crystal & space group & case & functional & remark & result \\
\hline
trigonal Sr$_{2}$Ca$_{4}$La & P3m1, #156 & neutral calcium vacancy (V$_{Ca}$) (next to 6 Ca and 6 Sr), 28 atoms per supercell, pure elements as reference & HSE & doubtful: it includes the strain energy of another functional's geometry & energy of formation 1.14 eV \\
tetragonal Mg$_{2}$YPd$_{5}$ & I4/mmm, #139 & - & HSE & - & DOS near E$_{F}$ (about ±0.4 eV) 0.265 states/eV per atom \\
chalcopyrite magnesium silicon arsenide & I$\bar{4}$2d, #122 & vanadium-for-magnesium substitution, site fraction 1/10 & PBEsol+SOC & - & total spin magnetic moment of the cell 3 μ_B; maximum local spin moment 2.360 μ_B; largest orbital moment magnitude on any atom 0.059 μ_B \\
CsReCl$_{6}$ & - & (11$\bar{2}$0) slab, ca. 14 Å thick, in the ordered crystal's own setting, outermost Cl sites occupied by F & HSE & - & theoretical electronic band gap 0.92 eV \\
BaRh2Zn2 & I4/mmm & - & HSE & doubtful: it includes the strain energy of another functional's geometry & E$_{form}$ -0.39 eV per atom \\
ε-dititanium nitride & P4$_2$/mnm, no. 136 & K-for-Ti substitution, substitution level 1/16 & OFR2 & - & DOS near E$_{F}$ (about ±0.4 eV) 0.603 states/eV per atom \\
trigonal Ta$_{10}$Ge$_{7}$(10$\bar{1}$1) & P$\bar{3}$1m, #162 & film 8.4 angstroms in thickness & r²SCAN+rVV10+SOC & - & work function φ 4.08 eV \\
trigonal Zr$_{6}$SiSb$_{2}$ & P31m, #157 & tantalum-for-zirconium substitution (Ta$_{Zr}$) (12-fold site), site fraction 1/18 & SCAN+rVV10 & - & DOS near E$_{F}$ (about ±0.4 eV) 0.684 states/eV per atom \\